Q: What does HSE06-D3(BJ)//r²SCAN+rVV10 give for the etch step (*Ge)GeH3 + H(g) → *Ge• + GeH4(g) (H• breaking the last Ge-Ge back bond; once the site has reacted with 2 H2) on Ge(100)-(2×1), with one H on each dimer atom (1.28 nm² cell) (remark: this method missed its lab check on barriers; no saddle was found; semilocal DFT tends to lower or remove radicals' barriers)?
A: The overall energy barrier (largest increase from any state to a subsequent one, including desorption) is 0.37 eV.

Task: estimate the RPBE on rescaled rev-vdW-DF2 geometries result for inward diffusion of H at the Si-terminated PtSi(011) surface (axes b < a < c, 1.3 H atoms/nm², from its most stable site on the surface to that up to 2.37 Å deep) (remark: not checked against measurements; run without spin, though it may be magnetic).
Answer: overall activation energy (no ZPE) 2.02 eV

Task: estimate the r²SCAN+rVV10 result for the etch step *WO2 + *Cl → WO2Cl(g) (the W is an adatom, and takes Cl from the terrace) on W(110) whose terrace holds 3.5 Cl atoms per nm² (in-plane supercell area: 1.13 nm2) (remark: not checked against measurements; a higher saddle may lie on the way; the open-shell product is less sure).
Answer: overall barrier including desorption (largest rise from any state to a later one) 6.20 eV

Task: estimate the RPBE on rescaled rev-vdW-DF2 geometries result for inward diffusion of C at the Si-terminated NiSi2(111) surface (2.0 C atoms/nm², from its most stable site on the surface to that up to 2.58 Å deep) (remark: not checked against measurements).
Answer: overall activation energy (no ZPE) 0.83 eV